Computed values

Pr₂Zn₆Ge₃ in P-62m was studied in r2SCAN meta-GGA, where its average vibrational frequency of the praseodymium atoms equals 110 cm^-1, its average vibrational frequency of the zinc atoms equals 131 cm^-1 and its average vibrational frequency of the germanium atoms equals 168 cm^-1.